First-principles data

Q: What does r2SCAN+rVV10 give for the reaction HfCl4 → HfCl3* + Cl* at a full inhibitor layer of isopropanol (bound by iPrOH → C3H7O* + ½ H2; 4.0 per nm²) on bare tungsten(110) (1.48 nm² surface unit cell) (remark: the inhibitors move aside, over an unknown barrier)?
A: The transition-state Bader charge of the reacting W atom is 0.33 e, the transition-state Bader charge of the reacting Hf atom is 1.83 e and the transition-state Bader charge of the reacting Cl atom is -0.68 e.